DFT results

## AuSbPBr (P3m1, no. 156), pressurized to 2 GPa
RPBE results
DOS near E<sub>F</sub> (about ±0.4 eV): 0.416 states/eV per atom